compound & case & functional & remark & excess s-electron population in the atomic sphere over that of the same atom in the absence of the defect \\
\hline
a-InGaZnO₄ (low density, 5.24 g/cc) & Ga atom (with a share of the trapped electrons; neighbours O at 1.87, 1.91 and 1.98 Å; nearest metal In at 2.70 Å; 1.52 Å from the defect) at an O vacancy (charge 0; the missing O was bonded to 1 In, 1 Ga and 1 Zn; nearest metals Ga at 1.5 Å, In at 1.9 Å, Zn at 3.0 Å, Zn at 3.4 Å and Zn at 3.7 Å) & r2SCAN meta-GGA & a learned potential made the glass & 0.10 \\